First-principles data

PZT 50/50 (space group R3m), Cu incorporated on the Ti sublattice (Cu_Ti)
functional: hybrid DFT (HSE06)
remark: this charge state isn't settled
d_min(Cu–O), q = +1: 1.92 angstrom
distance of the Cu atom from the lattice site, charge +1: 0.33 angstrom
d_min(Cu–O), q = -1: 1.98 angstrom
distance of the Cu atom from the lattice site, charge -1: 0.11 angstrom
d_min(Cu–O), q = -2: 1.99 angstrom
distance of the Cu atom from the lattice site, charge -2: 0.07 angstrom

gas-phase reaction PH2(SiH3) → PH + SiH4
functional: ωB97M-V//PBE0-D3(BJ)
remark: not checked against measurements
reaction enthalpy ΔHr at T = 298 K: 242.4 kJ/mol
G(products) − G(reactants) at 298 K and 1 bar: 206 kJ/mol
G(products) − G(reactants) at 500 K and 1 bar: 182 kJ/mol
G(products) − G(reactants) at 700 K and 1 bar: 158 kJ/mol